{"formula": "COOH adsorbed on the N-terminated (101̄1) surface of ε-TaN", "xc": "rev-vdW-DF2", "shortest O–Ta bond length between adsorbate and surface [Å]": 2.11, "shortest C–Ta bond length between adsorbate and surface [Å]": 2.22, "longest intra-adsorbate O-C bond length [Å]": 1.37, "adsorbate O–H bond length [Å]": 0.99}